Computed values

At the PBEsol ΔSCF on r2SCAN geometries level, a H interstitial (Hᵢ) in cubic scandium sesquioxide (charge +1, atom: Sc with 6 O at 2.01 to 2.43 Å, 3.4 Å from the defect) (remark: such values missed their lab check, which had only other elements) shows a Sc 2p binding energy shift with respect to the corresponding site in the pristine bulk of 0.42 eV and a Sc 2p core-level binding energy shift relative to the average over Sc sites in the perfect crystal of 0.40 eV.